Simulation summary

| crystal | symmetry | system | functional | remark | result | experiment |
|---|---|---|---|---|---|---|
| Ti12In2GaSn | P-6m2 | - | GGA-PBE | doubtful: it includes the strain energy of another functional's geometry | energy of formation -0.21 eV per atom | - |
| Na3Bi | - | film with its surfaces parallel to the (10-10) planes, thickness ~9 Å, K replacing the outermost Na atoms | GGA-PBEsol | - | work function 2.20 eV | - |
| (100) ordered PtGe0.5Si0.5 surface | Pmma | 7.4 Å thick | PET-MAD-S 1.6 (machine-learned potential) | - | surface energy 0.65 J/m² | - |
| (110) beta-Y2Si2O7 surface | C2/m | 10.7 Å thick | GGA-PBEsol | - | calculated smallest direct gap 4.267 eV | - |
| B1 InN | - | - | WC | - | density of states within about 0.4 eV of the Fermi level 0.211 states/eV per atom | - |
| β-Ge3N4 | P63/m | - | GGA-PBE | doubtful: it includes the strain energy of another functional's geometry | energy of formation -0.02 eV per atom | Ge3N4 (phase not stated): formation enthalpy -15.1 kcal/mol (298 K) |
| HfZr2N3 | P-3m1 | - | GGA-PBEsol | - | volume 11.6 Å³ per atom | - |
| (110) L10 IrV surface | - | 11.5 Å thick | GGA-PBE | doubtful: it includes the strain energy of another functional's geometry | surface energy 2.95 J/m² | - |